DFT results

We ran DFT (PBEsol) on LuRu2GeC (Cmcm) and found that its calculated energy gap is 0.00 eV. We ran PET-OMat-S (machine-learned potential) on NbB4 (Immm, #71) and found that its K0 is 229 GPa. We ran OFR2 on MoPtSi (Cmmm, #65) (remark: doubtful: it includes the strain energy of another functional's geometry) and found that its enthalpy of formation is -0.20 eV per atom. We ran PET-MAD-S 1.6 (machine-learned potential) on Ti12HfIn3 (Imm2, #44) (at 1.5 GPa) and found that its volume is 18.0 Å³/atom. We ran MACE-MPA-0 (machine-learned potential) on MgMnSe2 (P4/mmm) (remark: not the ground state) and found that its volume is 20.6 Å³/atom. We ran PET-OMat-S (machine-learned potential) on ZnIn2PbAs4 (I-42m, #121) and found that its softest optical mode frequency at q = 0 (negative if unstable) is 50.27 1/cm. We ran DFT (r2SCAN) on TaCr2Mo8 (C2/m, #12) (on the lattice of TaW2Mo8) and found that its calculated energy gap is 0.00 eV. When CrNbCN (C2/m, #12) is calculated with DFT (PBEsol), the density of states within about 0.2 eV of the Fermi energy is 0.572 states/eV per atom, the electron spin polarization in an energy window around EF is 21.21 % and the maximum local spin moment is 0.567 μ_B. We ran DFT (r2SCAN) on CaLa2GeO6 (R-3) and found that its electron band mass is 2.02 m0. We ran SOGGA on PbHg2ZnTe4 (R3m, #160) and found that its enthalpy of formation is -0.12 eV per atom. When PuIn2 (Cmmm, #65) is calculated with HSEsol (remark: not the ground state), the density of states within about 0.4 eV of the Fermi energy is 0.430 states/eV per atom and the maximum local spin moment is 4.996 μ_B. We ran MS2 on Y3Sc3RhPbSi (P-6) (-3.6% biaxial strain in the (0001) plane) (remark: doubtful: the average over energy may be far from the value at the Fermi level itself, and can even change the other way) and found that its density of states within about 0.2 eV of the Fermi energy is 1.032 states/eV per atom.